monoclinic SnGeSi2O8 (Pm); GGA-PBE (remark: doubtful: it includes the strain energy of another functional's geometry); heat of formation: -2.02 eV atom⁻¹
hexagonal ordered Hf0.9Zr0.1 (P-6m2); r²SCAN (remark: doubtful: it includes the strain energy of another functional's geometry); heat of formation: 0.01 eV atom⁻¹
orthorhombic KFeVF6 (Imma); PBE+U; heat of formation: -3.01 eV atom⁻¹
tetragonal Cu2ZnO4 (I4_1/amd); MACE-MPA-0 (machine-learned potential); heat of formation: -0.88 eV atom⁻¹
monoclinic AuAlCl4 (C2/m); PBEsol+D3; heat of formation: -1.21 eV atom⁻¹
cubic Sr3AsBi (Pm-3m); r²SCAN; heat of formation: -1.08 eV atom⁻¹
orthorhombic Na2Pd3Se4 (Fddd); PET-OMAD-S (machine-learned potential); heat of formation: -0.58 eV atom⁻¹
monoclinic Pt3Co5Si8 (Cm); r²SCAN (remark: doubtful: it includes the strain energy of another functional's geometry); heat of formation: -0.54 eV atom⁻¹